| crystal | symmetry | case | theory | remark | surface energy [J/m2] | observed |
|---|---|---|---|---|---|---|
| TiO2 | Pnma, No. 62 | (001) surface plane, 13.5 Å film | Buckingham (force field) | - | 0.7 | TiO2 (rutile, P42/mnm): mean surface energy = 2.2 J/m² (calorimetry) |
| TaNbP2 | Imm2 | (100) surface, 5.0 Å film | PBEsol | - | 3.0 | - |
| ordered In0.5Ga0.5Sb0.5As0.5 | P3m1, No. 156 | (11-20) surface plane, 6.4 Å film | PET-MAD-S 1.6 (machine-learned potential) | - | 0.4 | - |
| CaB6 | Pm-3m, No. 221 | (110) surface plane, 11.7 Å film | PET-OMat-S (machine-learned potential) | - | 2.8 | - |
| CrNbO4 | I-4m2, No. 119 | (100) surface plane, 3.9 Å film | r²SCAN | - | 0.8 | - |
| rock-salt ZrN | - | (001) surface plane, 11.4 Å film | r²SCAN | doubtful: it includes the strain energy of another functional's geometry | 1.5 | - |
| TiHf2NbC4 | C2/m, No. 12 | (010) surface plane, 7.9 Å film | r²SCAN | doubtful: it includes the strain energy of another functional's geometry | 3.7 | - |
| FeNiB2 | Pmc21 | (010) surface, 7.8 Å film | PBEsol | doubtful | 3.2 | - |